Within DFT (r2SCAN), Ta2Ir5RuGe4 (I4/mmm) (+2.4% (001) biaxial strain, out-of-plane dimension fixed) (remark: doubtful) is found to have a ΔE vs. the undeformed cell of 29.57 meV per atom.
RbYbSe2 (R-3m) was studied in DFT (r2SCAN) (remark: doubtful: two programs disagree under PBEsol), where its cell volume per atom equals 29.6 Å³/atom.
Ta3Ni (Cmmm) (at 8 GPa) was studied in DFT (LDA), where its DOS within ~0.2 eV of EF equals 0.942 states/eV per atom and its Fermi velocity averaged over the Fermi surface equals 3.946 10⁵ m/s.
Al7N3As3Sb (Imm2) was studied in DFT (LDA), where its calculated band gap equals 0.00 eV.